Calculated properties

SnO2 (P42/mnm) with I on 2.08% of the O sites (1.1×10²¹ cm⁻³), periodic array of neutral dopants, at the undoped r2SCAN lattice, site symmetry m, no spin-orbit coupling by HSE06 on r2SCAN geometries (remark: not checked against measurements; another form is close in energy, and other methods may prefer it) -> change in VBM energy due to doping, with the host atom cores as reference -0.106 eV, valence-band-edge spectral weight after doping 77 %, projection of the VBM state onto I 3.1 %, energy shift of the bottom of the conduction band on doping, with the cores of the host atoms lined up -0.081 eV, CBM spectral weight 96 %, I share of the CB edge 2.1 %
the gas-phase protolysis SiBr4 + CH3CH2OH → SiBr3OCH2CH3 + HBr by CCSD(T)//ωB97X-D3(BJ) -> ΔrH(298 K) -41.0 kJ mol⁻¹
gaseous Mo(iPrCp)2, name: bis(isopropylcyclopentadienyl)molybdenum by r2SCAN-D4//ωB97X-D3(BJ) -> adiabatic electron affinity EA_ad 0.56 eV
Ge(111), with one H on each top Ge atom, etch step (*Ge)SiHF2 → *GeF + SiHF(g) (SiHF leaving), 1.25 nm² cell by r2SCAN+rVV10 (remark: its k-points omit Γ, so the gap may be too wide) -> computed pre-reaction bandgap of the thin slab with surface states 1.48 eV, computed post-step slab gap (thin slab, incl. surface states, free of gaseous products) 1.48 eV